First-principles data

crystal; space group; method; remark; result
tetragonal ordered YIn₀.₇₅Ga₀.₂₅; P4/mmm; DFT-r2SCAN; -; "width of hyperbolic range 0.00 eV; mean interband ε2 from 800 to 2500 nm 33"
KHgNbBr6; P-31c; r2SCAN+rVV10; -; "nearest neighbours (Nb–Br) 2.54 Å; nearest neighbours (K–Br) 3.28 Å; nearest neighbours (Hg–Br) 3.35 Å"
orthorhombic BaDyFe₂O₅; Pmma; DFT-HSE06; 4f levels left out; computed band gap 1.9 eV
tetragonal Mg₂TaAl₅; I4/mmm; DFT-r2SCAN; -; "interband ε2 (3 eV) 25; interband ε2 (5 eV) 6.6"